DFT results

1. dinickel silicide (Ni₂Si) [Pnma, no. 62], 0.2 atomic percent excess silicon: r2SCAN + transition-state theory with r2SCAN vibrations (remark: this method missed its lab check on diffusion in compounds; a lower path may exist) local Arrhenius slope −k_B ∂ln D/∂(1/T) at 300 °C for net-transport, non-tracer D of Ni along c 1.15 eV, log₁₀(D_c / cm² s⁻¹) for net Ni transport at 100 °C (non-tracer) -19.5, log₁₀(D_c / cm² s⁻¹) for net Ni transport at 300 °C (non-tracer) -13.9, log₁₀(D_c / cm² s⁻¹) for net Ni transport at 400 °C (non-tracer) -12.4, pre-exponential factor of the net-transport (non-tracer) diffusion coefficient of Ni along the c axis 0.0001 cm²/s, activation volume for net-transport (non-tracer) diffusion of Ni along the c axis 0.37 atomic volumes
2. Al3Ni [Pnma], 0.2 at.% excess Ni: PBEsol + transition-state theory with r2SCAN vibrations (remark: the same calculation in r2SCAN missed its lab check on diffusion in compounds; leaves out a mechanism that could be faster; a lower path may exist) local Arrhenius slope −k_B ∂ln D/∂(1/T) at 300 °C for net-transport, non-tracer D of Ni along c 1.72 eV, log₁₀(D_c / cm² s⁻¹) for net Ni transport at 100 °C (non-tracer) -26.3, log₁₀(D_c / cm² s⁻¹) for net Ni transport at 300 °C (non-tracer) -18.2, log₁₀(D_c / cm² s⁻¹) for net Ni transport at 400 °C (non-tracer) -16.0
3. Ni2Al3 [P-3m1], 0.2 at.% excess Al: RPBE + transition-state theory with r2SCAN vibrations (remark: the same calculation in r2SCAN missed its lab check on diffusion in compounds; leaves out a mechanism that could be faster; a lower path may exist) Arrhenius activation energy of the basal-plane mass-transport diffusion coefficient of Ni (not the tracer coefficient) at 300 °C 2.25 eV, common logarithm of the basal-plane net-transport diffusivity (not the tracer value) of nickel in cm²/s at 100 °C -34.8, common logarithm of the basal-plane net-transport diffusivity (not the tracer value) of nickel in cm²/s at 300 °C -24.3, common logarithm of the basal-plane net-transport diffusivity (not the tracer value) of nickel in cm²/s at 400 °C -21.3
4. nickel monosilicide (NiSi) [Pnma, no. 62], 0.2 atomic percent excess nickel: RPBE + transition-state theory with r2SCAN vibrations (remark: the same calculation in r2SCAN missed its lab check on diffusion in compounds; a lower path may exist) -d ln D/d(1/k_BT) at 300 °C, D being the net-transport (not tracer) diffusivity of Ni along a 2.15 eV, log₁₀(D_a / cm² s⁻¹) for net Ni transport at 100 °C (non-tracer) -31.3, log₁₀(D_a / cm² s⁻¹) for net Ni transport at 300 °C (non-tracer) -21.6, log₁₀(D_a / cm² s⁻¹) for net Ni transport at 400 °C (non-tracer) -18.7